Calculated properties

NbZrN₂ (No. 187) | LDA | ρ_calc 8.115 g/cc | ⟨d_NN⟩ 2.202 Å | lattice constant a 3.024 Å | unit-cell edge length c 5.481 Å | mean distance d_avg of the 6 nearest atoms from the Nb site 2.185 Å
ordered Sn₀.₅Si₁.₅GeC (No. 35) | r²SCAN | lattice constant a 6.336 Å | cell parameter along the b axis 7.731 Å | unit-cell edge length c 5.315 Å | ρ_calc 4.748 g/cc | ⟨d_NN⟩ 2.081 Å